Computed values

Within MACE-MPA-0 (machine-learned potential), Cu₂InAlS₂Se₂(100) (C2, monoclinic) (slab thickness = 13.8 Å) is found to have a surface energy σ of 0.76 J/m^2.
Within HSE06 hybrid DFT, LaFeSn₃(100) (I4mm, tetragonal) (slab thickness = 9.3 Å) (remark: doubtful: it includes the strain energy of another functional's geometry) is found to have a surface energy σ of 0.02 J/m^2.
K₂HfH₆(101̄0) (P6̄2m, hexagonal) (slab thickness = 16.3 Å) was studied in PET-OMAD-S (machine-learned potential), where its surface energy σ equals 0.43 J/m^2.
La₂Ru₂Al(100) (Immm, orthorhombic) (slab thickness = 6.0 Å) was studied in r2SCAN meta-GGA, where its surface energy σ equals 1.18 J/m^2.
Within DFT (PBEsol), ScHfTi₂Sb₂(100) (I4mm, tetragonal) (slab thickness = 7.9 Å) is found to have a surface energy σ of 1.73 J/m^2.
Within HSE06 hybrid DFT, In₂Ga₃P₄As(010) (Cm, monoclinic) (slab thickness = 6.0 Å) is found to have a surface energy σ of 0.75 J/m^2.
Within DFT (PBEsol), the (100) surface of Sr2Pt4Si3 (I-4m2) (6.2 Å film) is found to have a surface energy σ of 1.23 J/m^2.
Within DFT (PBEsol), ScBiO₄(001) (P2/c, monoclinic) (slab thickness = 8.0 Å) is found to have a surface energy σ of 1.29 J/m^2.
Within HISS, MnAl(101) (P4/mmm, tetragonal) (slab thickness = 12.8 Å) (remark: doubtful: it includes the strain energy of another functional's geometry) is found to have a surface energy σ of 1.11 J/m^2.
VFePtPd(100) (I4̄m2, tetragonal) (slab thickness = 5.6 Å) was studied in SevenNet-l3i5 (machine-learned potential), where its surface energy σ equals 1.75 J/m^2.
Within optB88-vdW, the (001) surface of BaAgI3 (C2/m) (15.2 Å film) (remark: doubtful: it includes the strain energy of another functional's geometry) is found to have a surface energy σ of 0.27 J/m^2.
RbKAg₂Te₂(112̄0) (P3̄m1, trigonal) (slab thickness = 11.8 Å) was studied in DFT (PBEsol), where its surface energy σ equals 0.36 J/m^2.
Within r2SCAN+SOC, Sc₃PtZn₃Si₂(101̄0) (P6̄2m, hexagonal) (slab thickness = 16.9 Å) (remark: doubtful: it includes the strain energy of another functional's geometry) is found to have a surface energy σ of 1.62 J/m^2.
The (110) surface of ScZrN2 (P4/mmm) (6.8 Å film) was studied in r2SCAN meta-GGA, where its surface energy σ equals 1.53 J/m^2.
Within vdW-DF, ZrIr₂Si(001) (Cmcm, orthorhombic) (slab thickness = 10.3 Å) (remark: doubtful: it includes the strain energy of another functional's geometry) is found to have a surface energy σ of 2.89 J/m^2.
KPtF₆(112̄0) (R3̄m, rhombohedral) (slab thickness = 11.4 Å) was studied in SOGGA (remark: doubtful: it includes the strain energy of another functional's geometry), where its surface energy σ equals 0.08 J/m^2.